Computed values

DFT (PBEsol) run on CaHfV2O8 in I-4m2 (remark: without LO-TO splitting) finished: highest Γ-point phonon frequency = 909 cm⁻¹
DFT (PBEsol) run on Co5Ta in Cmmm (remark: without LO-TO splitting) finished: highest Γ-point phonon frequency = 284 cm⁻¹
PET-OMat-S (machine-learned potential) run on GaIr2TiLa in I-4m2 (remark: without LO-TO splitting) finished: highest Γ-point phonon frequency = 254 cm⁻¹
DFT (PBEsol) run on AlTlFr2F6 in Fm-3m (remark: without LO-TO splitting) finished: highest Γ-point phonon frequency = 517 cm⁻¹
SevenNet-0 (machine-learned potential) run on MoZr2B6 in P6/mmm (remark: without LO-TO splitting) finished: highest Γ-point phonon frequency = 774 cm⁻¹
rVV10 run on Mo2WS4Te2 in Cm (remark: without LO-TO splitting) finished: highest Γ-point phonon frequency = 402 cm⁻¹
SevenNet-0 (machine-learned potential) run on Ba6O5F in C2/m (remark: without LO-TO splitting) finished: highest Γ-point phonon frequency = 291 cm⁻¹
DFT (PBEsol) run on cobalt(II) antimonate in P-31m (remark: not the ground state; without LO-TO splitting) finished: highest Γ-point phonon frequency = 623 cm⁻¹